Simulation summary

r²SCAN+D3(BJ) run on C5H5FAtN [P21/m] finished: ΔE_f = -0.3 eV/atom
HSE06 run on KCoC4O4 [I-4] finished: ΔE_f = -0.8 eV/atom